PBE gives MoAg (Cmmm) (+2% uniaxial strain along [001], other dimensions held) (remark: doubtful) an average vF of 4.925 10⁵ m/s.
PBE+D3(BJ) gives ZrSSe (#160) an average vF of 1.800 10⁵ m/s.
PBE predicts that B33 CuZr (remark: doubtful) has an average vF of 2.431 10⁵ m/s.
r2SCAN predicts that HgLi3 (#139) has an average vF of 8.285 10⁵ m/s.
r2SCAN predicts that HfNb3 (#10) (remark: doubtful) has an average vF of 3.734 10⁵ m/s.
rev-vdW-DF2 predicts that PbGeCTe (#160) (remark: doubtful) has an average vF of 12.19 10⁵ m/s.
SCAN predicts that B2 CuPd (#221) has an average vF of 4.010 10⁵ m/s, a Voigt–Reuss–Hill shear modulus of 54.04 GPa, a polycrystalline Young's modulus (Hill) of 147.4 GPa, a C11 of 210.2 GPa, a C12 of 165.9 GPa and a C44 of 96.67 GPa.
PBE predicts that IrCo2Ni (#166) (remark: not the ground state) has an average vF of 2.699 10⁵ m/s, an electron spin polarization in an energy window around EF of -44.90 %, a largest on-site spin moment of 1.769 μ_B, an unscreened plasma energy averaged over polarisation directions of 6.066 eV, an intraband plasma energy for polarisation parallel to the basal plane of 6.499 eV and a Drude ħω_p (c-axis component) of 5.091 eV.
PBEsol predicts that SnSb (P4/mmm) (+1.5% uniaxial strain along [110]) (remark: doubtful) has an average vF of 11.50 10⁵ m/s.
WC predicts that L12 LuAl3 (+2% (001) biaxial strain, out-of-plane dimension fixed) (remark: doubtful) has an average vF of 6.836 10⁵ m/s.
revPBE gives AgInSn (Cm) (remark: doubtful) an average vF of 10.11 10⁵ m/s.
WC predicts that InNaSe (#123) has an average vF of 6.529 10⁵ m/s.
PBEsol predicts that NiAg (R-3m) has an average vF of 3.063 10⁵ m/s.
AM05 gives CuTi (#63) (same cell size and shape as CuZr) (remark: doubtful) an average vF of 1.655 10⁵ m/s.
LDA gives chromium monoantimonide (#194) (same cell size and shape as CrAs) (remark: doubtful) an average vF of 3.025 10⁵ m/s.
r2SCAN gives HfSiC2 (#25) (remark: doubtful) an average vF of 6.212 10⁵ m/s.